Calculated properties

| Formula | Case | Method | Remark | Result |
|---|---|---|---|---|
| Si(100)-(2×1), with one F on each dimer atom | etch step (*Ge)SiF3 + HF(g) → *GeH + SiF4(g) (HF breaking the last Si-Ge back bond; once the site has reacted with 2 F2; Ge in place of two of the site's Si neighbours), 1.18 nm² cell | r2SCAN+rVV10 | this method missed its lab check on barriers; a barrierless path may exist; a higher saddle may lie on the way; a lower path may exist; other bonds change too; the saddle covers only a later part of the step | activation barrier relative to the initial state 1.08 eV; TS energy relative to separated reactants 0.25 eV |
| amorphous SiO2 with 4.1 OH/nm² | reaction C4H11O2Si* + H* → C4H10 + H2O2Si* at a full inhibitor layer of butyltrihydroxysilane (bound by Si(nBu)(OH)3 + H* → SiC4H11O2* + H2O; 2.8 per nm²), 1.45 nm² surface unit cell | rev-vdW-DF2//r2SCAN+rVV10 | r2SCAN+rVV10 missed its lab check on layers' densities and losses; a higher saddle may lie on the way; one patch of a glass that a learned potential made; the slab has a lower form | barrier height 2.58 eV |